{"compound": "Si", "system": "nearest-neighbor C_i–F_i pair, charge -1, Cs symmetry, local vibrational mode: the highest of 3 found about its light atoms", "method": "PBEsol at r²SCAN's lattice", "remark": "further local modes may be missing", "harmonic wavenumber (64-site cell, one k-point) [cm-1]": 959}
{"compound": "4H-SiC", "system": "B_i defect, 4H polytype, charge +1, C3v symmetry, local vibrational mode: the highest of 2, mostly of atoms other than the defect's B, 2-fold degenerate, in a phonon gap", "method": "DFT (r2SCAN)", "remark": "its lab check passed, but had no case like this", "harmonic wavenumber [cm-1]": 697}
{"compound": "hydroxylated monoclinic HfO2(-111) with terminal and bridging OH densities of 2.3 and 2.3 nm⁻² respectively", "system": "gain peak (mostly the bend of NH bonded to C and Hf) in the infrared difference spectrum (after less before, reacting groups only, field normal to the surface, 20 cm-1 line width) of the step OH* + aniline → NHPh* + H2O, 1.3 nm² per periodic cell", "method": "r²SCAN+rVV10", "remark": "such values missed their lab check in r2SCAN+rVV10; the product may have lower forms", "harmonic wavenumber [cm-1]": 1210}
{"compound": "β-Si3N4", "system": "nearest-neighbor V_N–H_i pair, charge +2, Cs symmetry, local vibrational mode: the only one", "method": "RPBE at r²SCAN's lattice", "harmonic wavenumber [cm-1]": 1256}
{"compound": "amorphous SiO2 with 4.1 OH per nm²", "system": "gain peak (mostly the Si-H stretch of SiH2 bonded to two O) in the infrared difference spectrum (after less before, reacting groups only, field normal to the surface, 20 cm-1 line width) of the step O-H* + O-SiH3* → (O)2SiH2* + H2 (earlier: SiH3(NiPr2) binds at O-H and loses NiPr2 as HNiPr2), 1.5 nm² cell", "method": "r²SCAN+rVV10", "remark": "such values missed their lab check in r2SCAN+rVV10; one small patch, and a learned potential made the glass; the product may have lower forms", "harmonic wavenumber [cm-1]": 2284}
{"compound": "AlAs", "system": "nearest-neighbor O_As–H_i pair, charge 0, Cs symmetry, local vibrational mode: the 6th highest of 10 found about its light atoms, mostly of atoms other than the defect's H and O, in a phonon gap", "method": "DFT (r2SCAN)", "remark": "its lab check passed, but had no case like this; further local modes may be missing", "harmonic wavenumber [cm-1]": 302}
{"compound": "Ge(100)-(2×1), with one OH and one H on each dimer, and every OH on the same side of the row", "system": "band of the bend of OH bonded to Ge (mixed with the rock of CH3 bonded to N; one mode per cell) at the reacting site after the step O-H* + Hf(NMe2)4 → O-Hf(NMe2)3* + HNMe2, 1.3 nm² cell", "method": "DFT (PBEsol)", "remark": "the product may have lower forms", "harmonic wavenumber [cm-1]": 1066}
{"compound": "gaseous SeBr3⁻", "system": "singlet, anion of: selenium tribromide", "method": "ωB97X-D3(BJ)", "harmonic wavenumber (mode 1 of 6 in ascending order) [cm-1]": 69, "harmonic wavenumber (mode 2 of 6 in ascending order) [cm-1]": 96, "harmonic wavenumber (mode 3 of 6 in ascending order) [cm-1]": 100, "harmonic wavenumber (mode 4 of 6 in ascending order) [cm-1]": 166, "harmonic wavenumber (mode 5 of 6 in ascending order) [cm-1]": 169, "harmonic wavenumber (mode 6 of 6 in ascending order) [cm-1]": 314}
{"compound": "hydroxylated α-Al2O3(1-102) slab bearing 4.1 terminal and 4.1 bridged OH per square nanometer of surface", "system": "band of the O-H stretch of OH bonded to Al (5 modes per cell), 1.2 nm² per periodic cell", "method": "rev-vdW-DF2", "remark": "such values missed their lab check in r2SCAN+rVV10", "harmonic wavenumber (intensity-weighted mean) [cm-1]": 3730}